First-principles data

TiSiO4 in P-3m1, trigonal by GW (G0W0 from PBE) => theoretical VBM–CBM gap 5.80 eV
ordered Sn0.5Ge0.5O2 in Pnc2, orthorhombic, (001) in-plane biaxial strain of +3% by rev-vdW-DF2 => me* 0.14 m_e